DFT results

[HSE06 with spin–orbit coupling] junction between GaAs and Zn₀.₆₈₇₅Mg₀.₃₁₂₅S₀.₃₁₂₅Se₀.₆₈₇₅ on GaAs(110) (remark: this method failed a lab check: barrier for electrons): electron barrier from the first layer into the second = 0.126 eV
[r2SCAN+rVV10 with HSE06 band edges] rutile-type RuO₂(110)/orthorhombic Y₃TaO₇(110) contact (remark: this method failed a lab check: a barrier's change between two metals on one substrate): electron barrier = 3.29 eV, hole barrier = 1.78 eV
[r2SCAN+rVV10] monoclinic Al₂O₃(100) with a tetragonal CdSnAs₂(101) overlayer: work of separation = 0.22 J/m², shortest distance across = 2.70 Å, interface dipole = -0.07 eV
[r2SCAN+rVV10] YOF(0001) with a Cd(0001) overlayer: spacing = 2.98 Å
[r2SCAN+rVV10 with HSE06 band edges] cubic CdS(110)/tetragonal InGaAs₂(100) [zincblende (110)], fit 3 (remark: this method missed its lab check): valence offset (film less substrate) = -1.56 eV, conduction offset (film less substrate) = -0.01 eV
[r2SCAN+rVV10 with HSE06 band edges] triclinic HfZrO₄(001) [baddeleyite (001)]/chalcopyrite CuBS₂(101): valence offset (film less substrate) = -2.36 eV, conduction offset (film less substrate) = 0.27 eV
[DFT (r2SCAN)] IrSr/a-Al₂O₃ stack (remark: a learned potential made the glass; this method failed a lab check: effective work function on HfO₂): effective work function = 3.257 eV
[DFT (r2SCAN)] crystalline Nb₃Al/a-ZrO₂ stack (remark: a learned potential made the glass): work function of the parted electrode = 4.227 eV, unrelaxed work of separation = 3.131 J/m²
[r2SCAN+rVV10 with HSE06 band edges] rhombohedral YOF(0001)/orthorhombic GeS(100): valence offset (film less substrate) = -2.44 eV, conduction offset (film less substrate) = 2.53 eV
[r2SCAN with hybrid band edges] a-Ti₀.₉Ta₀.₁O₂.₀₅/3C-SiC interface (remark: a learned potential made the glass; this method failed its lab check): electron barrier = 0.853 eV, hole barrier = 1.579 eV
[r2SCAN+rVV10] BaO(001) with a Pb(111) overlayer (remark: this method failed a lab check: a work of adhesion's change between two substrates): work of separation = 0.56 J/m², work of adhesion (at most twice the metal's surface energy) = 0.56 J/m², contact angle = 78 degrees
[DFT (r2SCAN)] ZrSi₂/Si(100) interface, with W segregation: interface energy = 1.10 J/m²
[r2SCAN+rVV10] rhombohedral Sr₂NBr(10-11) with an orthorhombic RuSb₂(010) overlayer: work of separation = 0.59 J/m², shortest distance across = 2.80 Å, interface dipole = 1.44 eV
[r2SCAN+rVV10] monolayer WSe₂ stacked on monolayer In2Se3-oct (remark: unreliable, as it has next to no gap): binding energy = 15.53 meV/Å², spacing = 3.483 Å, interface dipole = -0.256 eV
[DFT (r2SCAN)] Na in an interfacial interstitial site of the GaP/Si(001) heterostructure, at a coverage of 0.84 × 10¹⁴ atoms cm⁻²: segregation energy (from the interior of Si) = 0.02 eV, segregation energy (from the interior of GaP) = -0.13 eV
[r2SCAN with HSE06 band edges] VSi₂/Si(100) interface, with Mo segregation (remark: this method failed its lab check): electron barrier = 0.71 eV, hole barrier = 0.41 eV
[r2SCAN+rVV10 with HSE06 band edges] PtTeSe on MoTeS (remark: this method failed a lab check: barrier for holes): hole barrier from the lower sheet into the upper = -0.535 eV
[HSE06 with spin–orbit coupling] Zn0.625Mg0.375S0.625Se0.375/Hg0.375Zn0.625S0.75Se0.1875Te0.0625 on GaAs(001): electron barrier from the first layer into the second = -1.056 eV, hole barrier from the first layer into the second = -0.571 eV, theoretical first layer's gap = 3.113 eV, theoretical second layer's gap = 1.487 eV
[r2SCAN with HSE06 band edges] Hf3Rh5 on 4H-SiC(0001) (remark: this method failed its lab check): electron barrier = 1.49 eV, hole barrier = 1.64 eV
[DFT (r2SCAN)] Ir/GaN(000-1) interface: interface energy = 1.42 J/m²
[r2SCAN+rVV10 with HSE06 band edges] NaCl-type TbTe(100)/tetragonal Ga₂AsP(100) [zincblende (110)] contact (remark: this method failed a lab check: a barrier's change between two metals on one substrate; 4f levels left out): electron barrier = 0.92 eV, hole barrier = 0.84 eV
[r2SCAN+rVV10] rhombohedral RbLuS₂(10-14) with a tetragonal InGaAs₂(100) [zincblende (110)] overlayer: work of separation = 0.54 J/m², shortest distance across = 2.63 Å, interface dipole = 1.21 eV
[HSE06 with spin–orbit coupling] InAs/In0.375Al0.625As0.25Sb0.75 on GaSb(001): electron barrier from the first layer into the second = 1.222 eV, hole barrier from the first layer into the second = -0.303 eV, theoretical first layer's gap = 0.263 eV, theoretical second layer's gap = 1.182 eV
[r2SCAN+rVV10] monolayer Mo₀.₅W₀.₅S₂ stacked on monolayer MoS₂: binding energy = 17.79 meV/Å², spacing = 3.40 Å, interface dipole = -0.003 eV